Calculated properties

Formula  Space group  Functional  Average volume per atom [Å^3/atom]
LiAgBe4  F-43m  r²SCAN+rVV10  10